With r2SCAN+rVV10, we obtain for AlK3Se3 [P2_1/c] an electrons per atom (filled shells, K 3p) of 6.0, a band centre from the valence band top (filled shells, K 3p) of -13.28 eV, an electrons per atom (filled shells, Al 3p) of 1.8, an electrons per atom (filled shells, Se 4p) of 5.0 and a band centre from the valence band top (filled shells, Se 4p) of -1.19 eV. With r2SCAN meta-GGA, we obtain for GaLaRh2 [Pmmn] a volume of 19.4 Å³/atom. Calculations on Ag2NpO6Pb2 [C2/m] with r2SCAN meta-GGA yield a sizes of spin moments (with spin-orbit coupling, Np) of 0.80 μB and a net spin moment (with spin-orbit coupling) of 0.93 μB per formula unit. With r2SCAN meta-GGA, we obtain for TiZn7 [R-3m] an interband ε2 (0.5 eV) of 40, an interband ε2 (0.75 eV) of 38, an interband ε2 (1 eV) of 38, an interband ε2 (1.25 eV) of 33, an interband ε2 (1.5 eV) of 34 and an interband ε2 (2 eV) of 31.